First-principles data

Formula  Space group  Case  Method  Result
SrKCO3F  P-6m2  -1% isotropic strain within the (0001) plane  SevenNet-0 (machine-learned potential)  strain energy 1.093 meV atom⁻¹; avg. in-plane stress (+ = tension) -1.075 GPa
Al3GaSbAs3  R3m  -3.6% axial strain along [1-100] at fixed cross-section  GFN1-xTB (tight binding)  strain energy 5.494 meV atom⁻¹; σ (uniaxial, tension positive) -2.610 GPa
layered hexagonal MoMgN2  -  +2% isotropic strain within the (0001) plane  r2SCAN meta-GGA  strain energy 16.30 meV atom⁻¹; avg. in-plane stress (+ = tension) 13.22 GPa
MnRh2Al3  P4/mmm  -0.75% biaxial strain in the (001) plane  SevenNet-0 (machine-learned potential)  strain energy 0.570 meV atom⁻¹; avg. in-plane stress (+ = tension) -0.869 GPa
CuHfSi2  P4/nmm  (001) biaxial strain, ε∥ = +2.4%, ε⊥ = 0  PET-OMat-S (machine-learned potential)  strain energy 17.03 meV atom⁻¹; avg. in-plane stress (+ = tension) 7.045 GPa
SnGe3  R3m  -0.5% isotropic strain within the (0001) plane  SevenNet-l3i5 (machine-learned potential)  strain energy 0.345 meV atom⁻¹; avg. in-plane stress (+ = tension) -0.422 GPa
YSeO3F  P2_1/m  -0.75% [100] uniaxial strain  DFT (PBEsol)  strain energy 0.464 meV atom⁻¹; σ (uniaxial, tension positive) -1.188 GPa
Al2SrS4  I422  (110) biaxial strain, ε∥ = +1.6%, ε⊥ = 0  DFT (PBEsol)  strain energy 3.949 meV atom⁻¹; avg. in-plane stress (+ = tension) 1.675 GPa